First-principles data

Within r²SCANh, trigonal InGa₄AlAs₆ (space group #156) is found to have a calculated minimum direct band gap of 1.053 eV.
monoclinic InGaSe₂ (space group #8) was studied in PBEsol (remark: doubtful: it includes the strain energy of another functional's geometry), where its formation energy from the elements equals -0.53 eV/atom.